Computed values

1. Cu2VO5 in P21/c: r2SCAN+U volume per atom 12.8 Å3/atom
2. CaMgGeO4 olivine: derived from AMSET without the carriers' screening of phonons (r2SCAN's bands fitted to HSE06's, with spin-orbit coupling), and from the phonons' Boltzmann equation (r2SCAN+rVV10) p-type zT_max at room temperature using the computed κ_lat 0.0092
3. (10-10)-oriented NaSc2S3 surface in P63/mmc: DFT-r2SCAN surface energy per unit area 0.63 J/m2
4. ScAl3N4 in Pmn21: DFT-r2SCAN magnetization M 0.00 μB/atom